{"compound": "In2ClI", "space_group": "Amm2, no. 38", "system": "+1.2% (001) biaxial strain", "method": "DFT (LDA)", "directionally averaged hole effective mass (harmonic mean) [m_e]": 0.259, "ΔE vs. the undeformed cell [meV per atom]": 1.168, "average of the two in-plane principal stresses (tension taken as positive) [GPa]": 0.514}
{"compound": "GeTiO4", "space_group": "P312, no. 149", "system": "-0.5% (0001) biaxial strain", "method": "AM05", "remark": "doubtful", "directionally averaged hole effective mass (harmonic mean) [m_e]": 2.401}
{"compound": "KAgBr2", "space_group": "P-3m1", "method": "rSCAN", "directionally averaged hole effective mass (harmonic mean) [m_e]": 1.155}
{"compound": "In4Ga4SSe7", "space_group": "P3m1, no. 156", "system": "(0001) in-plane biaxial strain of +1.5%, no out-of-plane cell relaxation", "method": "PBEsol+D3", "remark": "doubtful: the gap is so narrow that the bands may be inverted", "directionally averaged hole effective mass (harmonic mean) [m_e]": 0.386}
{"compound": "HSe", "space_group": "P4_12_12, no. 92", "method": "rSCAN", "directionally averaged hole effective mass (harmonic mean) [m_e]": 1.666}
{"compound": "Sn4S5Se3", "space_group": "Pm", "method": "DFT-PBE", "directionally averaged hole effective mass (harmonic mean) [m_e]": 0.598}
{"compound": "GeSi3", "space_group": "P2/m, no. 10", "system": "+0.5% [100] uniaxial strain", "method": "DFT-PBE", "remark": "doubtful: the gap is so narrow that the bands may be inverted", "directionally averaged hole effective mass (harmonic mean) [m_e]": 0.202}
{"compound": "KScTi2O6", "space_group": "Pmm2, no. 25", "method": "DFT-PBE", "directionally averaged hole effective mass (harmonic mean) [m_e]": 2.271}
{"compound": "wurtz-stannite MgCu2SiSe4", "system": "-1.5% [100] uniaxial strain", "method": "DFT (r2SCAN)", "directionally averaged hole effective mass (harmonic mean) [m_e]": 0.538, "ΔE vs. the undeformed cell [meV per atom]": 1.146, "σ_uniaxial (tensile > 0) [GPa]": -1.083}
{"compound": "rocksalt GaN", "system": "-0.8% [111] uniaxial strain", "method": "DFT-PBE", "directionally averaged hole effective mass (harmonic mean) [m_e]": 0.652, "ΔE vs. the undeformed cell [meV per atom]": 0.899, "σ_uniaxial (tensile > 0) [GPa]": -3.741, "measured": "unstrained GaN (phase not stated): hole mass = 0.6 m_e (4 K)"}
{"compound": "SiF4", "system": "free-standing 2D crystal", "method": "DFT (LDA)", "remark": "doubtful", "directionally averaged hole effective mass (harmonic mean) [m_e]": 4.592}
{"compound": "GeSiO4", "space_group": "Cmmm", "system": "+3% uniaxial strain along [100], other dimensions held", "method": "DFT (r2SCAN)", "directionally averaged hole effective mass (harmonic mean) [m_e]": 1.314, "σ_uniaxial (tensile > 0) [GPa]": 15.59}